Cd2SSe (P3m1, #156), +1.5% strain along [11-20], no Poisson relaxation by PBE0@PBE -> theoretical band gap Eg 2.28 eV
In2Al2P3As (R3m, #160), biaxially strained by -3.6% in the (0001) plane by LAK -> theoretical band gap Eg 1.67 eV
ε-MoO3 by GW (G0W0 from PBE) -> theoretical band gap Eg 3.23 eV; vs experimental value: MoO3 (Pnma): optical gap = 3.1 eV (commercial sample, approximate, optical absorption edge)
SnSiO4 (P2_1, #4), +1.2% strain applied along the [100] axis by HSE06@PBE -> theoretical band gap Eg 4.25 eV
Sn2S3Se (P3m1, #156), 4 GPa by PBE0@PBE -> theoretical band gap Eg 1.77 eV
ZrCoBi (F-43m), -1.5% uniaxial strain along [001], other dimensions held by GW (G0W0 from PBEsol) -> theoretical band gap Eg 1.18 eV
intermetallic TiTaRu2 (Fm-3m, #225), using the TiTaMo2 cell parameters by DFT (r2SCAN) -> theoretical band gap Eg 0.00 eV
zirconium tungsten titanium silicide ZrW2TiSi4 (Pmm2, #25), +1% (100) biaxial strain, out-of-plane dimension fixed by DFT (LDA) -> theoretical band gap Eg 0.00 eV
vanadium arsenide VAs2 (P6_222, #180) by DFT (PBEsol) -> theoretical band gap Eg 0.00 eV
WMo3S8 (Imm2), +2% biaxial strain in the (010) plane, other dimensions held by vdW-DF-C09 -> theoretical band gap Eg 0.62 eV
Co3Cu3Sb2 (P4mm), on the lattice of Co3Au3Sb2 by DFT (PBEsol) -> theoretical band gap Eg 0.00 eV
GeSiS2Se2 (P1, #1), ordered P1 structure with 58% unlike-atom pairs by HSE06+D3(BJ) -> theoretical band gap Eg 2.84 eV
MgGeTi2O6 (R3) by hybrid DFT (HSE06) -> theoretical band gap Eg 2.65 eV
Hf2ZrSiO8 (Pmm2, #25) by DFT (PBE) -> theoretical band gap Eg 1.79 eV
iron cobalt magnesium carbide Fe3Co3Mg2C2 (P4mm, #99), +1% strain applied along the [110] axis by DFT (PBEsol) -> theoretical band gap Eg 0.00 eV
indium gallium aluminum nitride In2GaAlN4 (P3m1, #156) by WC -> theoretical band gap Eg 0.31 eV
CsTlP2S6 (Imm2, #44), +2.4% (100) biaxial strain, out-of-plane dimension fixed by PBE0@PBE -> theoretical band gap Eg 3.58 eV
MnFe2Co4Ni5 (Pmmm), +3.6% uniaxial strain along [001] by DFT (LDA) -> theoretical band gap Eg 0.00 eV
wurtzite MgTe (P6_3mc, #186) by GW (G0W0 from PBE) -> theoretical band gap Eg 3.69 eV; vs experimental value: band gap = 3.49 eV (β, wurtzite, direct)
InYAl2N4 (Pmm2) by DFT (PBE) -> theoretical band gap Eg 0.50 eV
scandium yttrium nitride Sc2YN3 (P-3m1, #164), biaxially strained by +0.5% in the (0001) plane by DFT (PBEsol) -> theoretical band gap Eg 0.00 eV
Pb2TeS (R-3m, #166), biaxially strained by -1.5% in the (0001) plane by PBE0 -> theoretical band gap Eg 1.38 eV
Ba2TiSnO6 (P4/mmm) by DFT (PBE) -> theoretical band gap Eg 1.92 eV
Zn4S3Se (P3m1, #156) by PBE0@PBE -> theoretical band gap Eg 3.21 eV